{"formula": "tetragonal ScVO4(101)/cubic ZnS(110) heterojunction", "xc": "r²SCAN+rVV10 with HSE06 band edges", "valence band offset Ev(film) − Ev(substrate) [eV]": -1.81, "conduction band offset Ec(film) − Ec(substrate) [eV]": -1.07}